Simulation summary

crystal  space group  system  functional  remark  formation energy [eV]
ordered PtS0.75Te1.25  P3m1, #156  neutral missing sulfur atom (site 1 of 3), 36-atom cell, from the pure elements  HSE06+D3(BJ)  doubtful: it includes the strain energy of another functional's geometry  2.03
Ru5Pt3  Cmm2, #35  neutral missing ruthenium atom (next to 5 Pt and 7 Ru), 32-atom cell, Ru-rich  PET-MAD-S 1.6 (machine-learned potential)  -  1.29
NbMoSi  Pnma  neutral Nb vacancy, 24-atom cell, from the pure elements  mBEEF  doubtful: it includes the strain energy of another functional's geometry  3.00
Ti7MoC4  R3m, #160  neutral native titanium interstitial, 24-atom cell, from the pure elements  PET-OMAD-S (machine-learned potential)  -  4.21